First-principles data

O5 Sb1 Ta1 (P2/m, no. 10) was studied in DFT-PBEsol, where its average Sb-site bond length (6 nearest neighbors) equals 1.978 angstrom.